DFT results

Compound	Case	Theory	Remark	Result
reaction MoF5* + SiH3* → MoF4* + SiH3F* on Si-terminated hexagonal MoSi2(10-11)	-	rev-vdW-DF2	this method puts whole depositions too far uphill; the surface itself rearranges	reaction energy E_rxn, non-interacting separate adsorbates 0.07 eV
clean Mo(110) surface	reaction Hf(NMe2)4 → Hf(NMe2)3* + NMe2* (Hf(NMe2)4 = tetrakis(dimethylamido)hafnium), 1.12 nm² cell	RPBE//r2SCAN+rVV10	not checked against measurements	ΔE, separated reactants → adsorbed products -0.17 eV